| Formula | Symmetry | Case | Method | Result |
|---|---|---|---|---|
| Ag2BeGeO4 | I-4 | - | r²SCAN, quasi-harmonic to first order | α_V/3 at 300 K (r2SCAN) 8.4 ×10⁻⁶ K⁻¹; average linear thermal expansion coefficient from 300 to 1000 K calculated with r2SCAN 10.1 ×10⁻⁶ K⁻¹; r2SCAN-calculated mean Grüneisen constant at 300 K 1.20; r2SCAN thermal pressure coefficient at 300 K 3.15 MPa/K |
| ordered Sn0.25Ge0.5Si0.25 | P-4m2 | - | r²SCAN | crystal density 4.90 g/cm³; signed distance to the hull of all other phases (positive above) 71 meV per atom; cohesive energy per atom 3.85 eV atom⁻¹ |
| TaAu4 | I4/m | - | r²SCAN | crystal density 18.60 g/cm³; signed distance to the hull of all other phases (positive above) 85 meV per atom; cohesive energy per atom 4.31 eV atom⁻¹; DOS at E_F 0.65 per eV per atom |
| SrMg3Ga | P21/m | - | r²SCAN | crystal density 2.90 g/cm³; signed distance to the hull of all other phases (positive above) 26 meV per atom; cohesive energy per atom 2.16 eV atom⁻¹; DOS at E_F 0.47 per eV per atom |
| Cs3AgSe2 | R-3c | - | r²SCAN+rVV10 | theoretical E_gap 2.2 eV |
| Hf3SnO8 | P2 | - | r²SCAN+rVV10 | shear modulus of elasticity 80 GPa; Young's modulus E 209 GPa |
| Th3Si2S | Immm | - | r²SCAN | E_f -1.2 eV atom⁻¹ |
| antifluorite Mg2Ge | - | temperature: 300, grain: 50, mass of: Ge, mass: 300.0 | Boltzmann equation in r²SCAN, with Ge's mass set to 300 | average lattice thermal conductivity at 300 K (BTE, r2SCAN) with the atomic mass of one element changed 7.25 W/m-K; r2SCAN Boltzmann-transport lattice thermal conductivity κ_l along the best-conducting direction at 300 K after mass substitution on one element 7.25 W/m-K; κ_lat along the lowest-conductivity axis (T = 300 K, BTE, r²SCAN, mass of one atomic species changed) 7.25 W/m-K; κ_lat anisotropy ratio (max/min) at 300 K from the r2SCAN phonon BTE with mass substitution on a single element 1.00; r2SCAN BTE isotope-pure κ_ph at T = 300 K, averaged over directions, with one element assigned a different mass 7.88 W/m-K; mean fractional linewidth ⟨Γ/ω⟩ at T = 300 K from the phonon BTE (r2SCAN, one element assigned a different mass) 1.55 % |